DD-r²SCAN + one-dimensional multiphonon theory with HSE06 coupling predicts that the C_N–V_N complex in β-Si₃N₄ (space group P6₃/m) (N sites with 3 Si ligands, mean bond length 1.73 Å, and 3 Si ligands, mean bond length 1.74 Å, net spin moment 0 μB when the charge is +2 and 1 μB when it is +1, metastable geometry at charge +1) (remark: one charge is never the lowest (negative U); from an extrapolated curve; other routes probably dominate; depends on where the coupling is taken; such values missed their lab check badly, and real capture can be far faster) has an electron capture cross section by direct multiphonon emission at 300 K for the defect in charge state +2 of 4e-24 cm².